clean Ru(0001) surface versus an a-SiO2 surface with 4.1 OH groups per nm², initial uptake of tricarbonyl(trimethylenemethane)ruthenium after the inhibitor thiophene (100 Pa; a full layer wherever it stays), precursor supplied at 10 Pa / transition-state theory on r²SCAN+rVV10 (no better than guessing on published processes) (remark: this method missed its lab check on sticking probabilities; first steps on ideal surfaces, not a film's selectivity; one patch of a glass that a learned potential made; the limits are for a further step that takes 1 s or no time; the reference surface relaxed to a lower form; the slab has a lower form; this approach missed its lab check on selectivity; uptake on Ru(0001) may be too high) / lower limit of log10 of the uptake rate on Ru(0001) over that on SiO2 (250 °C): 4.4 / lower limit of log10 of the uptake rate on Ru(0001) over that on SiO2 (350 °C): 2.2 / upper limit of log10 of the uptake rate on Ru(0001) over that on SiO2 (250 °C): 5.9 / upper limit of log10 of the uptake rate on Ru(0001) over that on SiO2 (350 °C): 7.2